Calculated properties

r²SCAN + SOC gives holes in full-Heusler YPd2Sb (remark: The undoped crystal's own electrons and holes change the coefficient by 10 μV/K or more up to 10²¹ per cm³ at 300 K, up to 10²¹ at 600 K and up to 10²¹ at 900 K, and the second set's often at heavier doping and lower temperature too. Those values, of which some even have their sign reversed, hang on the overlap, and on giving electrons and holes the same relaxation time. HSE06 gives these bands no gap) a S at carrier concentration 1e+18 cm⁻³ and T = 600 K of -12 μV K⁻¹, a S at carrier concentration 1e+19 cm⁻³ and T = 600 K of -12 μV K⁻¹, a S at carrier concentration 1e+20 cm⁻³ and T = 600 K of -12 μV K⁻¹ and a S at carrier concentration 1e+21 cm⁻³ and T = 600 K of -14 μV K⁻¹.